Computed values

amorphous SiO2 surface with an OH density of 4.1 nm⁻², reaction O-H* + MoOCl4 → O-MoOCl3* + HCl at a full inhibitor layer of ethanol (bound by EtOH + OH* → C2H5O* + H2O; 3.4 per nm²), slab cell with a surface area of 1.45 nm²
functional: r2SCAN+rVV10
remark: one patch of a glass that a learned potential made; the slab has a lower form
Bader charge of the reacting O atom at the transition state: -1.38 e
Bader charge of the reacting H atom at the transition state: 0.52 e
Bader charge of the reacting Mo atom at the transition state: 2.48 e
Bader charge of the reacting Cl atom at the transition state: -0.53 e